DFT results

When substitutional sulfur on the oxygen site neighboring substitutional sulfur on the oxygen site (SO–SO) in monoclinic hafnium oxide (charge state 0, at the O site coordinated by 3 Hf at 2.04–2.14 Å) is calculated with DFT-r2SCAN, the Bader charge of O (one atom 4.0 Å from the defect's centre) is -1.35 e, the Bader charge of O (one atom 4.1 Å from the defect's centre) is -1.35 e, the Bader charge of Hf (one atom 4.7 Å from the defect's centre) is 2.65 e and the Bader charge of O (one atom 5.8 Å from the defect's centre) is -1.34 e.